Computed values

1. InSb, (110)-cut slab, thickness ≈ 9 Å, P substituted for the outermost Sb: hybrid DFT (HSE06) calculated band gap 0.97 eV
2. AgLiCl₂ (R3̄m, #166), neutral chlorine vacancy defect, cell size N_atoms = 28: DFT-PBEsol net spin moment of the cell 0.925 μB, largest spin moment on one atom 0.108 μB
3. (110)-oriented PdYGe surface (F4̄3m, #216), 6.8 Å thick: DFT-PBEsol work function 3.60 eV
4. (0001)-oriented alpha-B surface (R3̄m, #166), 12.5 Å thick: DFT (r2SCAN) surface energy 3.74 J/m²
5. (100)-oriented WGeSi surface (I4mm, #107), 8.2 Å thick: WC work function 4.70 eV
6. FeB, (010)-cut slab, slab thickness of about 7 Å: DFT-PBE lattice constant a 3.991 Å, lattice constant b 5.403 Å, mean distance to the nearest neighbour 1.932 Å, height between the outermost atoms 5.819 Å
7. (001)-oriented SnGeO₄ surface (I4₁/a, #88), 10.9 Å thick: HSE06@PBE ionization potential 9.24 eV
8. CdPb₃S₄ (R3̄m, #166): DFT-PBE (remark: doubtful) mean electron effective mass 0.19 electron masses
9. (100)-oriented BiY₂O₂ surface (I4/mmm, #139), 7.8 Å thick: DFT-PBE work function 3.28 eV
10. AlGaSb₂ (Cm, #8): PET-MAD-S 1.6 (machine-learned potential) lowest optical phonon at the zone centre (negative if imaginary) 59.11 cm⁻¹
11. (010)-oriented Sn₂MgO₃ surface (P2₁/m, #11), 4.0 Å thick: DFT (LDA) electron affinity 2.75 eV
12. Ga₄SbAs₂P (P4̄2m, #111): DFT-PBE highest zone-centre vibration of the computed cell 308.3 cm⁻¹, energy of mixing from Ga4As3P and Ga4Sb3P in the P-43m structure 19.44 meV/atom
13. EuB₆ (Pm3̄m, #221), neutral europium vacancy defect, supercell of 28 atoms, under europium-rich conditions: SevenNet-l3i5 (machine-learned potential) formation energy 4.97 eV
14. (001)-oriented wolframite-type WZnO₄ surface, 7.5 Å thick: HSE06@PBE ionization potential 8.82 eV
15. (112̄0)-oriented Al₄N₃P surface (P3m1, #156), 8.2 Å thick: PBE+D3(BJ) electron affinity 3.46 eV
16. Pb₃Ba (R3̄m, #166): DFT (r2SCAN) formation energy -0.50 eV per atom [lab value: formation enthalpy -176 kJ/mol, or -0.456 eV/atom]